Calculated properties

orthorhombic Ca$_3$SiO (011) surface (No. 74), terminated by a half layer of O over 2 Ca by DFT (r2SCAN) => out-of-plane displacement of outer oxygen atoms (positive away from the slab centre) -0.35 Å
orthorhombic MoO$_3$ (010) surface (No. 63), terminated by 2 O over Mo by DFT (r2SCAN) => out-of-plane displacement of outer oxygen atoms (positive away from the slab centre) 0.06 Å
tetragonal Nb$_8$Ru (101) surface (No. 139), terminated by a half layer of Nb$_2$Ru over 3 Nb by DFT (r2SCAN) => out-of-plane displacement of outer ruthenium atoms (positive away from the slab centre) -0.44 Å, out-of-plane displacement of outer niobium atoms (positive away from the slab centre) -0.23 Å
L10 MnGa (100) surface, terminated by a half layer of Ga over Mn by DFT (r2SCAN) => out-of-plane displacement of outer gallium atoms (positive away from the slab centre) -0.01 Å
orthorhombic TiO(SO$_4$) (No. 62), (001) surface plane, terminated by O over Ti by DFT (r2SCAN) => out-of-plane displacement of outer oxygen atoms (positive away from the slab centre) -0.16 Å
BiAl(BO₃)₂(001) slab (#5), terminated by a half layer of Bi, with O beneath by DFT (r2SCAN) => out-of-plane displacement of outer bismuth atoms (positive away from the slab centre) -0.85 Å
monoclinic Ca$_3$Pd$_7$Si$_4$ (112) surface (No. 12), terminated by PdSi$_2$ over Pd by DFT (r2SCAN) => out-of-plane displacement of outer palladium atoms (positive away from the slab centre) -0.35 Å
WO(P2O7) (C2/m), (201) surface, ending in O over 2 O, P (out of OP), half a plane of W, O (out of OP), 2 O and O by r2SCAN+rVV10 => out-of-plane displacement of outer oxygen atoms (positive away from the slab centre) -0.01 Å
triclinic SrZr(PO$_4$)$_2$ (011) surface (No. 2), terminated by O over 2 O by DFT (r2SCAN) => out-of-plane displacement of outer oxygen atoms (positive away from the slab centre) -0.07 Å
alpha-P$_3$N$_5$ (100) surface (No. 15), terminated by PN$_2$ over PN, PN$_2$ and N by DFT (r2SCAN) => out-of-plane displacement of outer phosphorus atoms (positive away from the slab centre) -0.41 Å
CrBr3 (R-3), (01-15) surface, ending in Br over Br by r2SCAN+U+rVV10 => out-of-plane displacement of outer bromine atoms (positive away from the slab centre) -0.04 Å
monoclinic Ba$_2$Y$_2$O$_5$ (010) surface (No. 12), terminated by Ba$_2$Y$_2$O$_5$ over Ba$_2$Y$_2$O$_5$ by DFT (r2SCAN) => out-of-plane displacement of outer barium atoms (positive away from the slab centre) 0.07 Å, out-of-plane displacement of outer yttrium atoms (positive away from the slab centre) -0.18 Å
orthorhombic Mg$_2$InPN$_4$ (010) surface (No. 31), terminated by Mg$_2$N$_2$ over PN by DFT (r2SCAN) => out-of-plane displacement of outer nitrogen atoms (positive away from the slab centre) -0.04 Å, out-of-plane displacement of outer magnesium atoms (positive away from the slab centre) -0.20 Å
Gd4Mo4O11 (Pbam), (010) surface, ending in Gd over Gd and 4 O by r2SCAN+U => out-of-plane displacement of outer gadolinium atoms (positive away from the slab centre) -0.23 Å
L11 AgSbTe$_2$ (10-14) surface, terminated by AgSbTe$_2$ over AgSbTe$_2$ by r2SCAN+rVV10 => out-of-plane displacement of outer tellurium atoms (positive away from the slab centre) -0.04 Å, out-of-plane displacement of outer silver atoms (positive away from the slab centre) -0.12 Å, out-of-plane displacement of outer antimony atoms (positive away from the slab centre) -0.03 Å
triclinic CaMn$_4$Si$_5$O$_{15}$ (01-1) surface (No. 2), terminated by a half layer of O over Mn (out of MnO), O (out of MnO), a half layer of O and Si by r2SCAN+U => out-of-plane displacement of outer oxygen atoms (positive away from the slab centre) 0.01 Å
rock-salt SnP (110) surface, terminated by SnP over SnP by DFT (r2SCAN) => out-of-plane displacement of outer tin atoms (positive away from the slab centre) -0.13 Å, out-of-plane displacement of outer phosphorus atoms (positive away from the slab centre) 0.06 Å
monoclinic BaSrSiS$_4$ (001) surface (No. 11), terminated by Ba over S by r2SCAN+rVV10 => out-of-plane displacement of outer barium atoms (positive away from the slab centre) -0.33 Å
trigonal Na$_2$BaMg(PO$_4$)$_2$ (10-10) surface (No. 147), terminated by a half layer of BaMg over O by DFT (r2SCAN) => out-of-plane displacement of outer magnesium atoms (positive away from the slab centre) -0.70 Å, out-of-plane displacement of outer barium atoms (positive away from the slab centre) -0.31 Å
triclinic C$_2$H$_6$K$_3$O$_8$P (100) surface (No. 2), terminated by a half layer of O over H by r2SCAN+rVV10 => out-of-plane displacement of outer oxygen atoms (positive away from the slab centre) -0.91 Å
orthorhombic CrFeCoGe (010) surface (No. 44), terminated by CrFeCoGe over CrFeCoGe by DFT (r2SCAN) => out-of-plane displacement of outer chromium atoms (positive away from the slab centre) 0.05 Å, out-of-plane displacement of outer iron atoms (positive away from the slab centre) 0.05 Å, out-of-plane displacement of outer cobalt atoms (positive away from the slab centre) -0.06 Å, out-of-plane displacement of outer germanium atoms (positive away from the slab centre) 0.04 Å
V3(P2S6)2 (C2), (101) surface, ending in half a plane of S over 2 P, half a plane of S and V3S8 by r2SCAN+rVV10 => out-of-plane displacement of outer sulfur atoms (positive away from the slab centre) -0.33 Å
tetragonal In$_2$MoO$_6$ (101) surface (No. 136), terminated by InO over O by DFT (r2SCAN) => out-of-plane displacement of outer indium atoms (positive away from the slab centre) -0.93 Å, out-of-plane displacement of outer oxygen atoms (positive away from the slab centre) 0.07 Å
orthorhombic Pr$_2$AuP$_3$ (001) surface (No. 62), terminated by PrP over Au by DFT (r2SCAN) => out-of-plane displacement of outer phosphorus atoms (positive away from the slab centre) 0.07 Å, out-of-plane displacement of outer praseodymium atoms (positive away from the slab centre) -0.26 Å
ilmenite-type CdGeO$_3$ (01-12) surface, terminated by O over CdO by DFT (r2SCAN) => out-of-plane displacement of outer oxygen atoms (positive away from the slab centre) 0.00 Å
orthorhombic BaLa$_2$NiO$_5$ (010) surface (No. 71), terminated by 2 O over BaLa$_2$NiO by r2SCAN+U => out-of-plane displacement of outer oxygen atoms (positive away from the slab centre) -0.62 Å
hexagonal TlBi$_2$ (0001) surface (No. 191), terminated by a half layer of Tl over 2 Bi by r2SCAN+rVV10 => out-of-plane displacement of outer thallium atoms (positive away from the slab centre) -0.28 Å
GdTe (Fm-3m), (111) surface, ending in half a plane of Te over Gd by r2SCAN+rVV10 => out-of-plane displacement of outer tellurium atoms (positive away from the slab centre) 0.00 Å
tetragonal YRu$_4$Sn$_6$ (001) surface (No. 121), terminated by 2 Sn over 2 Ru by DFT (r2SCAN) => out-of-plane displacement of outer tin atoms (positive away from the slab centre) -0.01 Å
B2 MnZn (111) surface, terminated by a half layer of Mn over Zn by DFT (r2SCAN) => out-of-plane displacement of outer manganese atoms (positive away from the slab centre) -0.23 Å
monoclinic K$_2$PaF$_7$ (001) surface (No. 15), terminated by a half layer of F over a half layer of F and F by DFT (r2SCAN) => out-of-plane displacement of outer fluorine atoms (positive away from the slab centre) -0.23 Å
tetragonal YGa$_6$ (100) surface (No. 125), terminated by a half layer of YGa$_2$ over 2 Ga by DFT (r2SCAN) => out-of-plane displacement of outer yttrium atoms (positive away from the slab centre) -0.24 Å, out-of-plane displacement of outer gallium atoms (positive away from the slab centre) -0.03 Å